Task: estimate the OFR2 result for the neutral Pd(Zr) defect in MgZrPtPd (space group No. 216) (supercell of 32 atoms).
Answer: D(E) averaged from about 0.4 eV below to about 0.4 eV above EF 0.566 states/eV per atom

Q: What does DFT-PBEsol give for the neutral Se(i) defect in Zr5Sb3Se (space group No. 193) (supercell of 36 atoms)?
A: The D(E) averaged from about 0.4 eV below to about 0.4 eV above EF is 0.571 states/eV per atom.

Q: What does DFT-HSE06 give for Ga3As2Sb (10-10) (space group No. 157) (6.2 Å thick layer)?
A: The computed smallest direct gap is 1.744 eV.

Task: estimate the DFT-r2SCAN result for the neutral V(Nb) defect (site 3 of 7) in ordered Ta0.0625Nb0.9375 (space group No. 65) (supercell of 32 atoms).
Answer: average outward relaxation of the first-neighbor shell around the defect -0.081 Å and maximum change in position of a host atom 0.099 Å

Q: What does DFT-PBEsol give for a (110)-oriented film of Au3In3Sn2 (~10 Å thick ({110} of the parent tetragonal lattice), outermost In replaced by Ag)?
A: The mean NN distance is 2.777 Å, the z_max − z_min of the atomic positions is 8.994 Å and the minimum distance d_min from a substitution site to any atom in the rest of the slab is 2.742 Å.

Q: What does DFT (LDA) give for NiBi2 (110) (space group No. 205) (9.2 Å thick layer)?
A: The D(E) averaged from about 0.4 eV below to about 0.4 eV above EF is 0.621 states/eV per atom.

Task: estimate the DFT-r2SCAN result for WAu (space group Pm-3m).
Answer: volume 16.6 A^3/atom

Task: estimate the DFT-PBEsol result for USbS (100) (space group No. 129) (4.0 Å thick layer).
Answer: E_vac − EF 4.21 eV

Task: estimate the DFT-HSE06 result for Pb3SnS4 (010) (space group No. 11) (8.3 Å thick layer).
Answer: computed Eg 1.99 eV

Q: What does B3LYP give for the neutral V(F) defect in BaBe2ZnB2O6F2 (space group No. 147) (supercell of 42 atoms)?
A: The computed largest energy gap near the Fermi level is 4.555 eV, the computed E_LUMO − E_HOMO is 2.074 eV, the net spin magnetization integrated over the cell is 1 μB and the highest spin moment of any atom is 0.103 μB.

Q: What does DFT-PBEsol give for Pb5SnS6 (space group No. 10)?
A: The volume is 25.3 A^3/atom.

Q: What does DFT-PBEsol give for CrPd2Au6 (space group No. 12) (remark: not the ground state)?
A: The D(E) averaged from about 0.2 eV below to about 0.2 eV above EF is 0.495 states/eV per atom, the DOS spin polarization near EF is 30.49 %, the GH is 43.94 GPa, the Young's modulus E in the Hill approximation is 121.7 GPa, the highest spin moment of any atom is 3.438 μB and the Poisson's ratio (Hill) is 0.384.

Q: What does HSE06+D3 give for a two-dimensional structure of LaHCl2 (space group No. 160) (N = 2 layers)?
A: The computed Eg is 5.82 eV.

Task: estimate the vdW-DF-cx result for the neutral Cd(i) defect in CdZn7S7Se (space group No. 6) (32-atom host supercell, chemical potentials taken from the elemental phases) (remark: doubtful: it includes the strain energy of another functional's geometry).
Answer: formation enthalpy 3.17 eV

Q: What does DFT-PBEsol give for the neutral V(Sr) defect (next to 6 Pd and 2 Si) in Sr3Pd3Si (space group No. 2) (28-atom host supercell, chemical potentials taken from the elemental phases)?
A: The formation enthalpy is 2.40 eV.

Q: What does DFT-r2SCAN give for BeHg3S4 (space group No. 215)?
A: The volume is 22.6 A^3/atom.